{"formula": "Bi2Sb2S3Se3", "case": "Sn substituting for Sb (6-fold site) in a sheet, 1 in 12", "xc": "HSE12s", "remark": "doubtful", "ionization potential (IP) [eV]": 5.49}